First-principles data

orthorhombic B3 N2 Ti5 Zn1 [Cmcm] by r2SCAN → magnetic moment 0.00 Bohr magnetons per atom
SmAcBe2O5 [Cc] by r2SCAN (remark: 4f moments left out) → magnetic moment 0.00 Bohr magnetons per atom
HfTi2N [Cmmm] by r2SCAN → magnetic moment 0.00 Bohr magnetons per atom
rhombohedral Ge1 Mg13 O12 [R$\bar{3}$m] by r2SCAN → magnetic moment 0.00 Bohr magnetons per atom
hexagonal C2 Nb1 Zr1 [P6$_{3}$/mmc] by r2SCAN → magnetic moment 0.00 Bohr magnetons per atom
K2AgAu2 [Imm2] by r2SCAN+rVV10 → magnetic moment 0.00 Bohr magnetons per atom
orthorhombic Hf1 K2 O3 [Cmc2$_{1}$] by r2SCAN → magnetic moment 0.00 Bohr magnetons per atom
cubic ordered Cd$_{0.5}$Zn$_{0.5}$I$_{2}$ [P$\bar{4}$3n] by r2SCAN → magnetic moment 0.00 Bohr magnetons per atom